| Formula | Symmetry | Case | Functional | Remark | Result |
|---|---|---|---|---|---|
| MnGaSi | I4/mmm | - | r2SCAN | - | volume 13.2 Å³/atom |
| Mg2Ir5GaB2 | P4/mbm, tetragonal | - | r2SCAN | - | shear modulus 120 GPa; Young's modulus 309 GPa |
| Sc2Hf2N3 | C2/m, monoclinic | - | r2SCAN | - | shear modulus 131 GPa; Young's modulus 320 GPa |
| Ti47CrIn16 | Cm | - | r2SCAN | - | shear modulus 40 GPa; Young's modulus 106 GPa |
| Ca4Au3Ga | Pmm2, orthorhombic | (012) facet | the study of adsorption in HSE06+D4 (starting from r2SCAN's structures) | - | adsorption energy of H by HSE06+D4 -0.743 eV |
| defect chalcopyrite manganese gallium selenide | - | neutral missing gallium atom (v_{Ga}), Ga-rich | r2SCAN | - | defect formation energy 3.49 eV |
| ReGaGe | I4mm | - | r2SCAN | - | energy of formation -0.03 eV/atom |
| HgIn4P4S | R3m, rhombohedral | - | an optimally tuned hybrid (PBE-based, with a spin-orbit correction) | - | computed excess of the least direct gap over the band gap, by the optimally tuned hybrid 0.00 eV |
| Nb5C2 | C2/c, monoclinic | - | LDA | - | bulk modulus 234 GPa |
| Sr4Nb5O15 | C2/m | - | r2SCAN+rVV10 | - | net moment 0.00 μB/atom |
| K2NaInSb2 | Cmce, orthorhombic | - | HSE06 | - | energy of formation -0.56 eV/atom |
| CuGePSe | R3m, rhombohedral | - | r2SCAN | - | volume 20.4 Å³/atom |
| KTaWO6 | R3m, rhombohedral | - | r2SCAN | - | electronic permittivity by r2SCAN 5.12 |
| CuZnAuSnSe4 | I-4, tetragonal | (001) facet | r2SCAN+rVV10 | - | surface energy 0.52 J/m2 |
| Fe2Co5Ga | Pbam, orthorhombic | - | r2SCAN | - | net moment 1.77 μB/atom |
| Nd2O2(O2) | C2/m, monoclinic | - | HSE06 | 4f levels left out | computed band gap 5.27 eV |